Formula & Space group & Theory & Result \\
\hline
AlP₁₈Sb₁₈Sc₃₅ & P3m1 & DFT-r2SCAN & net magnetization 0.00 μ_B/atom \\
Mg₁₆S₃₁SeZn₁₆ & Imm2 & r2SCANh & net magnetization 0.00 μ_B/atom \\
Lu₃O₇Sb & Cmcm & DFT-r2SCAN & formation energy -3.20 eV atom⁻¹ \\
GdFe5Si3 & P4/mmm & r2SCAN+rVV10 & atomic volume 13.6 Å^3/atom \\